First-principles data

When the BaCu₂GaS₄ (1 0 0) surface (I4̄2m) (slab thickness = 15.8 Å) is calculated with r²SCAN+D3(BJ)-ATM+SOC (remark: doubtful: it includes the strain energy of another functional's geometry), the surface energy is 0.51 J/m².
When Au₂CsRbS₄ (P4/m) is calculated with DFT (LDA), the bulk modulus is 34 GPa.
We ran vdW-DF-cx on the (100) surface of V4Mo5 (I4/mmm) (9.1 Å film) and found that its work function is 3.37 eV.
We ran DFT (LDA) on the Al₂As₃Ga₃N₂ (112̄0) surface (R3m) (slab thickness = 7.3 Å) and found that its electron affinity is 4.07 eV.
When the Ca₃N₂ (0 0 1) surface (C2/m) (slab thickness = 15.1 Å) is calculated with DFT-HSE06 (remark: doubtful: it includes the strain energy of another functional's geometry), the surface energy is 1.61 J/m².
We ran DFT (LDA) on the AcO₆ScTe (112̄0) surface (P312) (slab thickness = 10.7 Å) and found that its ionization potential is 6.87 eV.
When the Cl₄CsCu₂Tl (0 1 0) surface (I222) (slab thickness = 11.9 Å) is calculated with HISS, the ionization potential is 7.38 eV.
When Sb substituting for Mo in WC-type MoN (P-6m2) (25% Sb) is calculated with optB88-vdW, the density of states within about 0.4 eV of the Fermi level is 0.459 states/eV per atom.
When the In₆Y (1 0 0) surface (P4/nbm) (slab thickness = 9.8 Å) is calculated with DFT-PBEsol, the density of states within about 0.2 eV of the Fermi level is 0.535 states/eV per atom.
When the Cl₆LiRb₂Ti (101̄0) surface (P3̄m1) (slab thickness = 6.0 Å) is calculated with SOGGA, the largest spin moment on one atom is 0.849 μB.
When S substituting for F (site 1 of 2) in MgMoF6 (C2/m) (1 in 24) is calculated with vdW-DF-C09, the theoretical widest gap near the Fermi level is 1.644 eV and the theoretical gap between filled and empty levels is 0.000 eV.
We ran DFT-PBEsol on AgF₆Ru (P3̄1c) and found that its lattice constant a is 5.264 Å and its lattice constant c is 10.02 Å.
When a neutral H vacancy in K3H2F (I4/mmm) (30-atom cell) is calculated with r²SCAN+rVV10, the net spin moment of the cell is 1 μB and the largest spin moment on one atom is 0.022 μB.
When Li₃O₄Os (C2/m) is calculated with DFT-HSE06 (remark: not the ground state; doubtful: it includes the strain energy of another functional's geometry), the energy of formation is -1.62 eV per atom.
When Mg7AgSi4 (Cm) (middle pair) is calculated with DFT (LDA) (remark: doubtful: it includes the strain energy of another functional's geometry), the interaction energy of the pair (negative for attraction) is 0.747 eV.
When the (11-20) surface of BeCdZnTe3 (P3m1) (4.3 Å film) is calculated with DFT-HSE06, the mean distance to the nearest neighbour is 2.506 Å, the distance between the film's outermost nuclei is 3.065 Å and the shortest distance between two atoms is 2.349 Å.
We ran DFT-HSE06 on Fᵢ⁰ in AgAuO₄Sr₂ (C2/m) (calculated in a cell of 24 atoms) and found that its theoretical widest gap near the Fermi level is 1.933 eV, its theoretical gap between filled and empty levels is 0.000 eV and its largest spin moment on one atom is 0.138 μB.
When Li₂SSeSiTe₂Zn (P1) is calculated with DFT-PBEsol, the density is 4.123 g/cm³, the mean distance to the nearest neighbour is 2.350 Å, the lattice constant a is 5.553 Å, the lattice constant b is 5.684 Å, the lattice constant c is 7.132 Å and the mean distance from Se to its 4 nearest neighbours is 2.445 Å.
When Sc substituting for Hf in HfWSi (Pnma) (1 in 8) is calculated with DFT (LDA) (remark: doubtful: it includes the strain energy of another functional's geometry), the substitution energy is -0.01 eV.
When PSe₂Ti₂ (R3̄m) is calculated with r²SCAN+D3(BJ), the energy of formation is -1.31 eV per atom.
We ran DFT-HSE06 on Pt₂SiY (Pnma) (remark: doubtful: it includes the strain energy of another functional's geometry) and found that its energy of formation is -1.35 eV per atom.
When Au substituting for Cu in UCu2As2 (P-3m1) (1 in 12) is calculated with SevenNet-0 (machine-learned potential), the substitution energy is -0.01 eV.
When V_{Pd}⁰ (site 1 of 3) in AuBa₂Pd₄Sb₃ (P4̄m2) (calculated in a cell of 30 atoms) is calculated with DFT-r2SCAN, the density of states within about 0.4 eV of the Fermi level is 0.500 states/eV per atom.
We ran r²SCAN+D3(BJ)-ATM on Hg_{Al} (site 1 of 2) in Al₂Ga₃N₄P (Cm) (1 out of 6) (remark: doubtful) and found that its net spin moment of the cell is 0.333 μB and its largest spin moment on one atom is 0.068 μB.